- NbTaScLaO8 (space group Cm, no. 8): GGA-PBEsol (remark: doubtful: the cell and its end members may not have kept one structure) energy of mixing ΔE_mix (reference states: LaScTa2O8 and LaScNb2O8, both in space group Cm) 1.549 meV/atom